Computed values

RPBE predicts that a single Zn adatom on Zr(0001) (remark: the same calculation in r2SCAN+rVV10 missed its lab check on barriers; the program warned about an electronic state; the slab's magnetism may be an artefact) has a minimum activation energy for surface diffusion by hopping of 0.123 eV.
DD-RSH-CAM predicts that O on As's site in luzonite Ga3AlAs4 [P-43m] (an ordered alloy) has a distance between O and its nearest neighbor Al in the +1 charge state of 1.83 Å, an O off-site displacement, q = +1 of 0.48 Å, a distance between O and its nearest neighbor Al in the -1 charge state of 1.72 Å and an O off-site displacement, q = -1 of 0.89 Å.
PBEsol ΔSCF on HSE06 geometries gives an Al atom (bonded to 4 O at 1.75 to 1.94 Å and 1 Al at 2.67 Å; 2.7 Å from the defect's centre; 5.3 Å into the amorphous Al2O3 from the interface) at an O vacancy (charge -2; 5.2 Å into the amorphous Al2O3 from the interface) in a stack of amorphous Al2O3 on an amorphous SiO2 substrate (remark: atoms' shifts narrowly missed their lab check; one small model of the interface; the frozen core made Al's shifts 12% off in test molecules) an Al 2p binding energy shift with respect to the same atom without the defect of -2.00 eV, an Al 2p ΔBE, initial-state part (with defect minus without, same atom) of -1.29 eV and a final-state term of ΔEB(Al 2p) relative to the same atom in the defect-free model of -0.71 eV.
HISS predicts that an interstitial hydrogen atom in GaP (gallium phosphide) (μ_tot(q = +1) = 0 μB, μ_tot(q = 0) = 1 μB, q = +1 in a metastable atomic configuration) (remark: one charge is never the lowest (negative U); such values missed their lab check) has a PL FWHM (0 K, electron capture, initial charge +1) of 0.19 eV and an emission FWHM at 0 K for hole capture in charge state 0 of 0.19 eV.
PBE0-D3(BJ) on r2SCAN+rVV10 geometries gives one Ne atom in amorphous phase of Ta2O5 (at one cell's bottleneck, in a ring of 5 Ta and 5 O atoms, centred 1.82 Å from the nearest atom of the undisturbed glass, closest contact Ne to O 2.48 Å) (remark: not checked against measurements; a learned potential made the glass; the top is approximate, as no saddle converged) an activation energy for permeation, from the gas phase to the top of the easiest path through the glass of 0.60 eV and a migration barrier from the lowest-energy site to the highest saddle point on the most favorable path through the glass of 0.64 eV.
RPBE on rescaled r2SCAN geometries gives a freestanding nanowire (growth direction [0001], diameter 0.95 nm) of VSi2 (vanadium disilicide) [P6222, No. 180] (36 atoms/cell, cell formula V12Si24, 300 K, I ∥ wire axis) (remark: not checked against measurements) a ballistic electrical conductance for a chemical potential shift of -0.2 eV of 2.30 G₀, a ballistic electrical conductance for a chemical potential shift of -0.1 eV of 1.79 G₀, a ballistic electrical conductance for a chemical potential shift of +0.1 eV of 2.40 G₀ and a ballistic electrical conductance for a chemical potential shift of +0.2 eV of 2.42 G₀.
DFT (r2SCAN) predicts that an O atom (bonded to 3 In and 1 Ga; 2.96 Å from the defect) at an O vacancy holding one H (charge -1; as H on metal; the missing O was bonded to 1 In, 1 Ga and 1 Zn; nearest metals In at 1.7 Å, Ga at 1.8 Å, Ga at 2.7 Å, Ga at 3.1 Å and In at 3.7 Å) in amorphous InGaZnO_x (In/Ga/Zn molar ratio 3/2/1) (remark: such values missed their lab check; a learned potential made the glass; metals trap two of the electrons, and in HSE06 such forms are almost never as stable as charge +1; includes a lasting rearrangement of the glass) has an electric quadrupole coupling constant C_Q of the O-17 nucleus of -2.35 MHz and an asymmetry ηQ of the quadrupole coupling tensor of 0.62.
HSE06//r2SCAN+rVV10 gives the reaction O(surface) + 2 HF(g) → 2 F(surface) + H2O(g) on hexagonal La2O3(0001), initially bare, with 7.5 O per nm² each replaced by 2 F (1.20 nm² surface cell) (remark: not checked against measurements; a rebuilt layer, which a real surface needn't reach) a ΔEr averaged over coverage from 0 to this value of -3.30 eV and a mean energy change of the reaction on going from 5.8 nm⁻² to this coverage of -3.31 eV.
rev-vdW-DF2 predicts that the SiH3SiH2–H bond-breaking step Si2H6* → SiH3SiH2* + H* on Si-terminated CoSi2(111) with 1.3 iPr-amd nm⁻² preadsorbed (1.49 nm² cell, iPr-amd: N,N'-diisopropylacetamidinate) (remark: this method missed its lab check on clean surfaces' barriers) has an activation energy from the adsorbed reactant of 0.61 eV, a reverse barrier referenced to the products adsorbed separately of 1.53 eV and an apparent activation energy relative to the gas-phase reactant of 0.28 eV.
HSE06-D3(BJ)//r2SCAN+rVV10 with a ωB97M-V cluster correction gives the etch step (*O)SiF3 + HF(g) + NH3(g) → *OH + NH3(g) + SiF4(g) (HF breaking the last Si-O back bond, with NH3 as the proton's relay; once the site has reacted with 2 HF) on amorphous SiO2 with a free OH density of 1.4 nm⁻² (Si site with initial Si-F bond lengths of 1.56, 1.57 and 1.58 Å and Si-O of 1.59 Å, cleavage of the 1.59 Å bond, 1.45 nm² surface cell) (remark: not checked against measurements; one patch of a glass that a learned potential made; one site of one small amorphous model; the surface is metastable, as it has a lower form) an E_coads (both molecules before reaction, negative when bound) of -1.07 eV, an energy of the separated products relative to the separated reactants of 0.01 eV, a final-state energy relative to the separated reactants (products still adsorbed) of -1.07 eV and a total desorption energy of the two gaseous products of 1.07 eV.
RPBE//r2SCAN+rVV10 gives the etch step (*NH)2(*O)Si(OH) + HF(g) → (*NH)2(*O)SiF + H2O(g) (HF replacing OH) on a-Si2N2O (1.7 NH2 nm⁻², 3.4 OH nm⁻², 3.4 NH nm⁻²) (at the Si atom initially bonded to two O (1.62, 1.66 Å) and two N (1.70, 1.73 Å), 1.62 Å bond cleaved, 1.18 nm² surface cell) (remark: r2SCAN+rVV10 missed its lab check on barriers; its edge-sharing tetrahedra may be unusually reactive; one patch of a glass that a learned potential made; one site of one small amorphous model; the surface is metastable, as it has a lower form) a reaction barrier measured from the adsorbed initial state of 1.58 eV.
rev-vdW-DF2//r2SCAN+rVV10 gives a neutral Pb atom on Si's site in otherwise bare Si(001)-2×1 surface with a full top layer of Sb atoms (2.36 nm² surface cell) (remark: r2SCAN+rVV10 missed its lab check; includes a rearrangement of the surface) an E(layer 3, under a dimer row) − E(layer 9) of 0.14 eV.
DFT (r2SCAN) gives an O atom (bonded to 4 Zn; 3.37 Å from the defect) at interstitial H (charge -1; as H on metal; nearest metals Zn at 1.7 Å, Zn at 1.7 Å, Zn at 2.6 Å, Zn at 2.7 Å and Zn at 2.9 Å) in amorphous In-Zn mixed oxide with a molar In-to-Zn ratio of 1:2 (remark: not checked against measurements; a learned potential made the glass; usually not the lowest form at this charge; includes a lasting rearrangement of the glass; without the cell's charged background, about 0.2 eV higher per unit of positive charge; with the core hole its sign may differ) an initial-state contribution to the O 1s binding energy shift from the average over O atoms in the defect-free film of -0.02 eV and an initial-state O 1s core-level binding energy shift relative to the same atom in the defect-free structure of 0.15 eV.
G0W0@ωB97X-D3(BJ)//ωB97X-D3(BJ) predicts that gaseous Si(NCO)3 (name: tris(isocyanato)silicon) (remark: not checked against measurements) has an EB of occupied level 1 (numbered from the HOMO, degenerate levels grouped) of 9.1 eV, an EB of occupied level 2 (numbered from the HOMO, degenerate levels grouped) of 11.5 eV, an EB of occupied level 3 (numbered from the HOMO, degenerate levels grouped) of 12.1 eV, an EB of occupied level 4 (numbered from the HOMO, degenerate levels grouped) of 12.4 eV, an EB of occupied level 5 (numbered from the HOMO, degenerate levels grouped) of 12.9 eV and an EB of occupied level 6 (numbered from the HOMO, degenerate levels grouped) of 13.6 eV.
HSE06 on r2SCAN+rVV10 geometries predicts that a bilayer of PtSSe (Se-Pt-S from the bottom) on H-MoTe2 in AbA CbA stacking (site order bottom to top, uppercase = anion, coherently strained layers) (remark: not checked against measurements) has a computed VBM–CBM gap of 1.4 eV.
DFT (r2SCAN) predicts that interstitial S in IrSi [Pnma] (most stable site, S next to 1 Si and 3 Ir, host Si displaced off the lattice sites) has a smallest ħω of the three localized S modes in a rigid host lattice of 52 meV, a second-lowest of the three local vibrational mode energies of S (host atoms fixed) of 59 meV and a highest S vibrational frequency ħω in the rigid-lattice approximation of 59 meV.
r2SCAN on HSE06 geometries gives a nickel-on-aluminum substitution in corundum (alumina) (charge -1, spin 1, about C3 symmetry, nucleus: O with 3 Al at 1.81 to 1.92 Å and 1 Ni at 1.98 Å, 1.98 Å from the atom with the most spin, mean of 6 alike) an e²qQ/h for ¹⁷O of 2.17 MHz and a spin density integrated over the atom's Voronoi cell of 0.052 electrons.
LAK on r2SCAN geometries gives a Zn atom (bonded to 4 O; 2.73 Å from the defect) at interstitial H (charge -1; as H on metal; nearest metals Zn at 1.6 Å, Zn at 2.2 Å, Zn at 2.7 Å, In at 2.8 Å and Zn at 3.0 Å) in amorphous In-Zn mixed oxide with a molar In-to-Zn ratio of 2:1 (remark: such values missed their lab check; a learned potential made the glass; usually not the lowest form at this charge; includes a lasting rearrangement of the glass) a ⁶⁷Zn quadrupolar coupling constant C_Q of 22.1 MHz.
BEEF-vdW on rescaled rev-vdW-DF2 geometries predicts that B occupying an interstitial site under the Al-terminated (110) surface of gamma-TiAl (indices of the four-atom cell, 1.5 B atoms/nm², most stable site 2.15 to 5 Å deep) (remark: the same calculation in rev-vdW-DF2 missed its lab check on pure metals) has an absorption energy of B relative to BH3(g) − 3/2 H2(g) (negative = exothermic) of -0.59 eV and a ΔE relative to on-surface B of -0.39 eV.
hybrid DFT (HSE06) predicts that an O vacancy near the interface of amorphous La2O3 on amorphous SiO2 (3.1 Å into the amorphous La2O3 from interface 1) (remark: one site in one model; shallow levels aren't counted; a lower structure may be missing) has a stable charge state at the VBM of amorphous La2O3 of 2 e and a stable defect charge for the Fermi level at the bottom of the conduction band of amorphous La2O3 of -1 e.
DD-PBE0 on HSE06 geometries gives interstitial H next to interstitial H in ZrSiO4 [I41/amd] (charge -1, spin 1/2, about C1 symmetry, nucleus: O with 1 Si at 1.61 Å and 2 Zr at 2.22 to 2.23 Å, 2.23 Å from the atom with the most spin) (remark: this charge is never the stable one; the sign means little, as η is near 1) an e²qQ/h for ¹⁷O of -2.63 MHz.
LAK on r2SCAN geometries gives a Zn atom (bonded to 4 O; 3.35 Å from the defect) at interstitial H (charge -1; as a hydroxyl; nearest metals Zn at 2.5 Å, Ga at 2.5 Å, Zn at 2.6 Å, Ga at 2.7 Å and Zn at 2.8 Å) in amorphous InGaZnO_x (In/Ga/Zn molar ratio 1/1/2) (remark: such values missed their lab check; a learned potential made the glass; metals trap two of the electrons, and in HSE06 such forms are almost never as stable as charge +1; includes a lasting rearrangement of the glass) a ⁶⁷Zn quadrupolar coupling constant C_Q of -20.4 MHz.
harmonic transition-state theory on optB88-vdW//rev-vdW-DF2 predicts that the reaction AlH3(N(CH3)3)* → AlH2(N(CH3)3)* + H* on Al-terminated Al3Ti(110) precovered with 17.1 Al per nm² (surface cell area 1.4 nm²) (remark: the same calculation in rev-vdW-DF2 missed its lab check on clean surfaces' barriers; the saddle has no imaginary mode on a rigid slab; may be too fast, as any rise to the separated fragments isn't counted) has a log10(kf/s⁻¹) at 200 °C of 10.9, a log10(kf/s⁻¹) at 300 °C of 11.3, a log10(kf/s⁻¹) at 400 °C of 11.6 and a log10 γ at 300 °C, γ = reaction probability per gas-surface collision of -0.1.
DD-RSH-CAM predicts that an interstitial palladium atom in cubic dysprosium oxide has a distance between Pd and its nearest neighbor O in the +4 charge state of 2.01 Å, a distance between Pd and its nearest neighbor O in the +3 charge state of 2.04 Å, a distance between Pd and its nearest neighbor O in the +2 charge state of 2.23 Å, a distance between Pd and its nearest neighbor O in the +1 charge state of 2.26 Å, a distance between Pd and its nearest neighbor O in the 0 charge state of 1.99 Å and a distance between Pd and its nearest neighbor O in the -2 charge state of 2.28 Å.
DFT (r2SCAN) predicts that an O atom (bonded to 4 Zn; 3.88 Å from the defect) at interstitial H (charge +1; as a hydroxyl; nearest metals Zn at 2.3 Å, Zn at 2.3 Å, Zn at 2.6 Å, Zn at 2.6 Å and Zn at 2.7 Å) in amorphous In-Zn mixed oxide with a molar In-to-Zn ratio of 1:5 (remark: not checked against measurements; a learned potential made the glass; without the cell's charged background, about 0.2 eV higher per unit of positive charge; with the core hole its sign may differ) has an initial-state contribution to the O 1s binding energy shift from the average over O atoms in the defect-free film of 0.08 eV and an initial-state O 1s core-level binding energy shift relative to the same atom in the defect-free structure of 0.09 eV.
HSE06 ΔSCF on r2SCAN+rVV10 geometries predicts that a Si atom (in H8NSi3; bonded to 2 H and N, and to O of the surface) of reacted trisilylamine (split into H8NSi3 (on Cu and O) and H (on Cu)) on clean (111)-oriented Cu2O surface (adsorption density 0.81 nm⁻²) (remark: not checked against measurements; another termination may be more stable; the surface is metastable, as it has a lower form; other products may be lower) has a ΔBE(Si 2p3/2) vs. Si bonded to 3 H and N in SiH3(NSi2H6)(g) of -0.35 eV.
DFT (r2SCAN) gives a fluorine-on-oxygen substitution complexed with a lanthanum-on-hafnium substitution in HfZrO4 (HZO) [Pc, No. 7] (-2 charge state, polar o-phase, Hf and Zr ordered on alternate (001) planes, O site with O–Zr = 2.04–2.16 Å (×2) and O–Hf = 2.13 Å (×1)) a Bader charge of one Zr atom 4.4 Å from the defect center of 2.64 e, a Bader charge of one Hf atom 5.3 Å from the defect center of 2.37 e and a Bader charge of one Zr atom 5.6 Å from the defect center of 2.55 e.
r2SCAN ΔSCF gives an In atom (with a share of the trapped electrons; neighbours O at 2.12 and 2.40 Å; nearest metal Zn at 3.06 Å; 2.96 Å from the defect) at interstitial H (charge -1; as a hydroxyl; nearest metals Ga at 2.4 Å, Zn at 2.6 Å, In at 3.0 Å, Ga at 3.1 Å and Ga at 3.5 Å) in amorphous In-Ga-Zn oxide (In:Ga:Zn = 1:2:1) (remark: not checked against measurements; a learned potential made the glass; it may ionize in a larger cell; metals trap two of the electrons, and in HSE06 such forms are almost never as stable as charge +1; without the cell's charged background, about 0.2 eV higher per unit of positive charge) an In 3d core-level shift (CLS) from the mean In binding energy in the pristine film of -0.70 eV.
RPBE on r2SCAN geometries predicts that Mn migration by the vacancy mechanism in TaN [P-62m] (on Ta's site, paired with a vacancy of Ta) (remark: the same calculation in r2SCAN missed its lab check; may not be converged with the cell's size) has an activation energy of diffusion at a fixed vacancy concentration of 4.19 eV.
optB88-vdW on rev-vdW-DF2 geometries predicts that an ordered monolayer of the carboxylic acid C13H26O2 (R-COOH → RCOO* + H*, R = dodecyl, H* on a surface anion) on bare rutile GeO2(110) (remark: not checked against measurements; sensitive to the slab's thickness; a small difference, which magnifies errors; at one density or more, protons moved, so the layer isn't quite the equation's product) has a differential reaction energy per molecule from 3.74 to 4.20 molecules/nm² (negative = favorable) of -1.6 eV.
rev-vdW-DF2 gives the reaction Al(dmap)(CH3)2* → Al(dmap)(CH3)* + CH3* on Al/Cu-terminated η2-CuAl(001) (axes b < c < a) (dmap: 1-dimethylamino-2-propoxide) (remark: this method puts whole depositions too far uphill) a ΔE of reaction with adsorbates at infinite separation of -0.21 eV.
DFT (r2SCAN) gives an O atom (of a hydroxyl; neighbours Zn at 1.98 Å (which has 4 O), In at 2.23 Å (6 O); H at 0.980 Å; 0.98 Å from the defect) at interstitial H (charge -1; as a hydroxyl; nearest metals Zn at 2.4 Å, Zn at 2.5 Å, In at 2.7 Å, In at 3.0 Å and Zn at 3.1 Å) in amorphous InGaZnO_x (In/Ga/Zn molar ratio 5/1/3) (remark: not checked against measurements; a learned potential made the glass; it may ionize in a larger cell; metals trap two of the electrons, and in HSE06 such forms are almost never as stable as charge +1; without the cell's charged background, about 0.2 eV higher per unit of positive charge; with the core hole its sign may differ) an initial-state contribution to the O 1s binding energy shift from the average over O atoms in the defect-free film of 0.24 eV and an initial-state O 1s core-level binding energy shift relative to the same atom in the defect-free structure of 0.54 eV.